{"formula": "La3ZnGa2", "sg": "P-3m1", "xc": "r²SCAN", "⟨V_Bader⟩(La) [Å^3]": 25.1, "⟨V_Bader⟩(Zn) [Å^3]": 25.9, "⟨V_Bader⟩(Ga) [Å^3]": 29.8}
{"formula": "hafnium zirconium iron arsenide HfZr2Fe4As4", "sg": "No. 6", "xc": "r²SCAN", "principal component of the electric field gradient at the hafnium site [×10²¹ V/m²]": -8.39, "EFG asymmetry (Hf)": 0.20, "abs(CQ) for Hf [MHz]": 683, "position of the highest-frequency peak in the hafnium NQR spectrum [MHz]": 146}
{"formula": "Pd-Pt-Au compound Pd8Pt3Au", "sg": "No. 2", "xc": "r²SCAN", "theoretical bandgap [eV]": 0.0}
{"formula": "Ca-Au-Bi compound CaAu9Bi2", "sg": "No. 166", "xc": "r²SCAN", "plasma frequency ωp [eV]": 3.99, "Fermi-surface rms average of vF [×10⁵ m/s]": 5.98, "figure of merit ρ0λ [×10⁻¹⁶ Ω m²]": 19.5, "min. plasma freq. [eV]": 3.95, "largest principal plasma frequency [eV]": 4.07, "ρλ product along the best axis [×10⁻¹⁶ Ω m²]": 19.1}
{"formula": "Y3MgSc3S8", "sg": "R-3m", "xc": "r²SCAN", "principal component of the electric field gradient at the yttrium site [×10²¹ V/m²]": -0.97, "EFG asymmetry (Y)": 0.52, "principal component of the electric field gradient at the magnesium site [×10²¹ V/m²]": 0.09, "EFG asymmetry (Mg)": 0.00, "abs(CQ) for Mg [MHz]": 0.412, "position of the highest-frequency peak in the magnesium NQR spectrum [MHz]": 0.124}
{"formula": "MnSc2ZrS6", "sg": "R3", "xc": "r²SCAN", "15 component of the elastic stiffness tensor in Voigt notation [GPa]": 1.6}
{"formula": "Ta-Ru compound TaRu5", "sg": "No. 189", "xc": "r²SCAN", "imaginary part of the interband dielectric function at 3 eV": 22, "imaginary part of the interband dielectric function at 5 eV": 13}
{"formula": "Pt-Au-In compound Pt2AuIn4", "sg": "No. 166", "xc": "r²SCAN", "imaginary part of the interband dielectric function at 3 eV": 14, "imaginary part of the interband dielectric function at 5 eV": 4.8}
{"formula": "strontium manganese germanide SrMnGe", "sg": "No. 129", "xc": "r2SCAN+rVV10", "magnetic moment per atom [μB per atom]": 0.0}
{"formula": "Hf2GeC", "sg": "No. 194", "xc": "r²SCAN", "average imaginary part of the interband relative permittivity (800–2500 nm)": 20}
{"formula": "Ti-Ta-V compound Ti2Ta6V", "sg": "No. 12", "xc": "r²SCAN", "Ti 3d partial density of states at the Fermi level per eV per Ti atom": 1.53, "Ta 5d partial density of states at the Fermi level per eV per Ta atom": 1.02, "V 3d partial density of states at the Fermi level per eV per V atom": 1.05}
{"formula": "potassium phosphide K3P11", "sg": "No. 60", "xc": "r2SCAN+rVV10", "E_above_hull [meV per atom]": 0.0, "cohesive energy Ec [eV/atom]": 3.36, "ρ [g/cc]": 2.05}
{"formula": "Ca2Ni3Sn5", "sg": "Cmc21", "xc": "r²SCAN", "Ni–Sn nearest-neighbor distance [Å]": 2.53, "Ca–Ni nearest-neighbor distance [Å]": 2.83, "Ca–Sn nearest-neighbor distance [Å]": 3.12}
{"formula": "strontium calcium nickel carbide Sr2Ca2Ni3C5", "sg": "No. 12", "xc": "r²SCAN", "maximum ρλ over the transport axes [×10⁻¹⁶ Ω m²]": 250}
{"formula": "Sc-Cu-In compound Sc3CuIn2", "sg": "No. 123", "xc": "r²SCAN", "B0 [GPa]": 79}
{"formula": "calcium iron niobium oxide Ca2FeNb2O8", "sg": "No. 15", "xc": "r2SCAN+U", "hole effective mass along [001] [m₀]": 16, "hole effective mass along [010] [m₀]": 22}